First-principles data

PBEsol run on cubic ZrO2 finished: ΔE relative to Pca21 = 29.65 meV per atom
r2SCAN+rVV10 run on monoclinic HfO2 (space group P2_1/c, #14) (remark: doubtful: it includes the strain energy of another functional's geometry) finished: ΔE relative to Pca21 = -16.58 meV per atom